[B2GP-PLYP-D3(BJ)//ωB97X-D3(BJ)] ionizing electron–molecule collision e + In(O₂CH) → O₂CH + In⁺ + 2e in the gas phase (remark: not checked against measurements): thermodynamic threshold (T = 0 K) = 10.39 eV
[LAK on r2SCAN geometries] amorphous indium gallium zinc oxide with an atomic ratio of In:Ga:Zn = 3:1:1, O atom (bonded to 2 In and 2 Zn at 1.96 to 2.18 Å), defect-free quenched configuration #2 (remark: such values missed their lab check; a learned potential made the glass): ¹⁷O quadrupolar coupling constant C_Q = -3.11 MHz
[r2SCAN+rVV10] short-circuited Mo/o-ZrO₂/Mo heterostructure (polar Pca2_1 phase, all layers (111)-oriented), 6 cation planes thick, bcc Mo strained to fit the film, abrupt single-domain model, polarization counted from cubic fluorite, at the interface that the polarization points away from (remark: not checked against measurements; the electrode is strained by up to 6.8%): areal number density of film O to electrode Mo contacts = 15.3 per nm², closest O(film)···Mo(electrode) contact = 2.09 Å, mean interfacial bond length between film O and electrode Mo = 2.21 Å, areal number density of film Zr to electrode Mo contacts = 30.6 per nm², closest Zr(film)···Mo(electrode) contact = 2.93 Å, mean interfacial bond length between film Zr and electrode Mo = 3.49 Å
[r2SCAN+rVV10] ZB InP, Pdᵢ (remark: the spin is unsure; a lower state may be missing): unpaired-electron count n_unp at a net charge of +1 = 1, unpaired-electron count n_unp at a net charge of 0 = 0.0, μ_Pd in the PAW sphere at defect charge state q = +1 = 0.20 Bohr magnetons